crystal & symmetry & system & method & formation energy from the elements [eV per atom] & experimental value \\
\hline
Na2O2 & P-62m & - & r²SCAN+rVV10 & -1.24 & formation enthalpy -510.9 kJ/mol, or -1.324 eV/atom (298 K) \\
Cu2ZrCl6 & P-3 & - & r²SCAN+rVV10 & -1.47 & - \\
tetragonal K2PtH4 & I4/mmm & no spin & r²SCAN+rVV10 & -0.47 & - \\
orthorhombic LiPbCl3 & Cmcm & - & DFT (PBEsol) & -1.47 & - \\